First-principles data

Formula, Symmetry, Case, Method, Calculated band gap [eV]
Al5N2P2Sb, I-4m2, -, r2SCAN, 0.00
C2H6Hg, P21/c, -, HSE06+D3, 5.34
TiMoTaO6, P-31c, -3% uniaxial strain along [11-20], HSE06, 1.58
Ge2Si2C, Imm2, at 4 GPa, PBEsol, 0.00